Mo₅Si₃/3C-SiC(110) was studied in r2SCAN with HSE06 band edges (remark: this method failed its lab check), where its electron barrier equals 0.66 eV and its hole barrier equals 1.56 eV.

Within r2SCAN with HSE06 band edges, WP2 on Si(001) (remark: this method failed its lab check) is found to have an electron barrier of 0.34 eV and a hole barrier of 0.78 eV.

In in place of Si at the interface of NiSi2(111) on Si(111), type A (1.95×10¹⁴ per cm²) was studied in HSE06 hybrid DFT (remark: an idealized interface; the same calculation in r2SCAN failed its lab check), where its electron barrier equals 0.78 eV and its hole barrier equals 0.37 eV.

Within r2SCAN with hybrid band edges, the a-La₀.₇Ga₀.₃O₁.₅/GaAs insulator-semiconductor interface (remark: a learned potential made the glass; this method failed its lab check) is found to have an electron barrier of 1.787 eV and a hole barrier of 2.287 eV.

Within r2SCAN with HSE06 band edges, Hf/AlAs(001) (remark: this method failed a lab check: a barrier's change between two contacts on one III–V crystal; this method failed a lab check: a barrier's change between two nitrides or other such compounds on Si or Ge) is found to have an electron barrier of 0.66 eV and a hole barrier of 1.33 eV.

Within r2SCAN+rVV10 with HSE06 band edges, Pm-3m LaCd(111) on P42/mnm TiO2(101) (remark: this method failed a lab check: a barrier's change between two metals on one substrate) is found to have an electron barrier of 0.44 eV and a hole barrier of 2.93 eV.

Pd3B on Ga2AsSb(001) was studied in r2SCAN with HSE06 band edges (remark: this method failed its lab check), where its electron barrier equals 0.22 eV and its hole barrier equals 0.20 eV.

Within r2SCAN with HSE06 band edges, NiGe/6H-SiC(0001̄) (remark: this method failed its lab check) is found to have an electron barrier of 1.66 eV and a hole barrier of 1.25 eV.

Within r2SCAN with hybrid band edges, the a-Ga₀.₇Nb₀.₃O₁.₈/MoS₂ monolayer insulator-semiconductor interface (remark: a learned potential made the glass; this method failed its lab check) is found to have an electron barrier of 1.098 eV and a hole barrier of 2.716 eV.

WSi₂/AlGaAs₂(001) was studied in r2SCAN with HSE06 band edges (remark: this method failed a lab check: a barrier's change between two contacts on one III–V crystal; this method failed a lab check: a barrier's change between two nitrides or other such compounds on Si or Ge), where its electron barrier equals 0.92 eV and its hole barrier equals 0.82 eV.

Within r2SCAN+rVV10 with HSE06 band edges, Pnma GdGaO₃(001) covered by Fm3̄m PtSn₂(110) (remark: this method failed a lab check: a barrier's change between two metals on one substrate; 4f levels left out) is found to have an electron barrier of 2.06 eV and a hole barrier of 3.77 eV.

Within r2SCAN with HSE06 band edges, HfRu on CdTe(001) (remark: this method failed its lab check) is found to have an electron barrier of 1.00 eV and a hole barrier of 0.24 eV.

TiCr2 on InP(001) was studied in r2SCAN with HSE06 band edges (remark: this method failed its lab check), where its electron barrier equals 0.32 eV and its hole barrier equals 1.01 eV.

Within r2SCAN+rVV10 with HSE06 band edges, P63/mmc Dy(10-10) on Fddd Ag2SO4(111) (remark: this method failed a lab check: a barrier's change between two metals on one substrate; 4f levels left out) is found to have an electron barrier of 0.67 eV and a hole barrier of 2.49 eV.

Within r2SCAN with HSE06 band edges, Gd₅Si₃/Si(001) (remark: this method failed its lab check; 4f levels left out) is found to have an electron barrier of 0.16 eV and a hole barrier of 0.96 eV.

Within r2SCAN with HSE06 band edges, ScH2 on AlN(0001) (remark: this method failed its lab check) is found to have an electron barrier of 1.29 eV and a hole barrier of 4.32 eV.

the a-P₀.₆Hf₀.₄O₁.₉₇N₀.₂₂/4H-SiC insulator-semiconductor interface was studied in r2SCAN with hybrid band edges (remark: a learned potential made the glass; this method failed a lab check: barrier for electrons), where its electron barrier equals 2.928 eV.

C2/c CaAl₄O₇(110) covered by Fm3̄m InTe(111) was studied in r2SCAN+rVV10 with HSE06 band edges (remark: this method failed a lab check: a barrier's change between two metals on one substrate), where its electron barrier equals 2.29 eV and its hole barrier equals 3.59 eV.

Within r2SCAN+rVV10 with HSE06 band edges, Cu₃Au(111) in contact with BaO-terminated BaSnO₃(001) (cubic perovskite structure) is found to have an electron barrier of 0.12 eV.

P4/mmm Ba2Nb5O9(001) on P63/mmc Al5C3N(0001) was studied in r2SCAN+rVV10 with HSE06 band edges (remark: this method failed a lab check: a barrier's change between two metals on one substrate), where its electron barrier equals 1.16 eV and its hole barrier equals 1.14 eV.

Within r2SCAN+rVV10 with HSE06 band edges, P3̄m1 La₂O₂Se(0001) covered by P6₃/mmc Ru(0001) (remark: this method failed a lab check: a barrier's change between two metals on one substrate) is found to have an electron barrier of 1.50 eV and a hole barrier of 1.77 eV.

Within r2SCAN with HSE06 band edges, Zn on AlGaN2(0001) (remark: this method failed its lab check) is found to have an electron barrier of 1.75 eV and a hole barrier of 2.43 eV.

VSb2 on Ge(001) was studied in r2SCAN with HSE06 band edges (remark: this method failed its lab check), where its electron barrier equals 0.73 eV and its hole barrier equals -0.07 eV.

fluorine interstitial at the interface between type-A NiSi₂(111) and Si(111) (1.95×10¹⁴ per cm²) was studied in HSE06 hybrid DFT (remark: another sort of site lies lower; a nearly equal site gives another shift; this method puts another site lower; a lone dopant may differ; an idealized interface; the same calculation in r2SCAN failed its lab check), where its electron barrier equals 0.72 eV and its hole barrier equals 0.43 eV.

Within r2SCAN with hybrid band edges, amorphous Y0.7Ta0.3O1.54N0.17 on GaN (remark: a learned potential made the glass; this method failed a lab check: barrier for electrons) is found to have an electron barrier of 1.386 eV.

Within r2SCAN+rVV10 with HSE06 band edges, CuPd(110) in contact with YF₃(111) (β-YF3 structure) is found to have an electron barrier of 4.53 eV.

F4̄3m YNiSb(110) covered by P6₃/mmc Lu(101̄1) was studied in r2SCAN+rVV10 with HSE06 band edges (remark: this method failed a lab check: a barrier's change between two metals on one substrate), where its electron barrier equals 0.17 eV and its hole barrier equals 0.23 eV.

P4₂/mnm MgTa₂O₆(100) covered by P6̄m2 NbN(101̄0) was studied in r2SCAN+rVV10 with HSE06 band edges (remark: this method failed a lab check: a barrier's change between two metals on one substrate), where its electron barrier equals 1.49 eV and its hole barrier equals 2.96 eV.

Within r2SCAN with HSE06 band edges, Ti₅Te₄/Si(001) (remark: this method failed its lab check) is found to have an electron barrier of 0.39 eV and a hole barrier of 0.73 eV.

Within r2SCAN with HSE06 band edges, ScRe2 on SiGe(110) (remark: this method failed its lab check) is found to have an electron barrier of 0.55 eV and a hole barrier of 0.48 eV.

Within r2SCAN with hybrid band edges, amorphous Zr0.9Nb0.1O1.49N0.37 on SiGe (remark: a learned potential made the glass; this method failed its lab check) is found to have an electron barrier of 0.76 eV and a hole barrier of 2.308 eV.

Y impurity on the Ni site at the interface between NiSi₀.₅Ge₀.₅(101̄) and Si₀.₅Ge₀.₅(111) (1.88×10¹⁴ per cm²) was studied in HSE06 hybrid DFT (remark: another sort of site lies lower; a lone dopant may differ; an idealized interface; the same calculation in r2SCAN failed its lab check), where its electron barrier equals 0.35 eV and its hole barrier equals 0.57 eV.